Simulation summary

Q: What does DFT (r2SCAN) give for Bi2Ca4O9 (space group P-3c1)?
A: The bulk modulus is 110 GPa.

Q: What does DFT (r2SCAN) give for Fe8RhS8 (space group Fmmm)?
A: The bulk modulus is 80 GPa.

Task: estimate the DFT (r2SCAN) result for As7Ca2Co12 (space group P-6).
Answer: bulk modulus 145 GPa

Task: estimate the r2SCAN+rVV10 result for AsPtTe4 (space group C2/m).
Answer: bulk modulus 56 GPa

Q: What does DFT (r2SCAN) give for ErInPd (space group P-62m)?
A: The bulk modulus is 100 GPa.

Q: What does DFT (r2SCAN) give for Ti4Co3Cu (space group Pmmm)?
A: The bulk modulus is 152 GPa.

Q: What does DFT (r2SCAN) give for Al3Ba2Si (space group Pmm2)?
A: The bulk modulus is 44 GPa.

Q: What does r2SCAN+rVV10 give for thallium pentasulfide (space group P2_12_12_1)?
A: The bulk modulus is 20 GPa.

Task: estimate the r2SCAN+U result for CrO2Si (space group P2/c).
Answer: bulk modulus 152 GPa

Q: What does r2SCAN+rVV10 give for La4SiTe2Se (space group P2/m)?
A: The bulk modulus is 63 GPa.

Task: estimate the DFT (r2SCAN) result for RhSc3Zr (space group C2/m).
Answer: bulk modulus 80 GPa

Task: estimate the DFT (r2SCAN) result for AsF3O4Sn3 (space group R3).
Answer: bulk modulus 15 GPa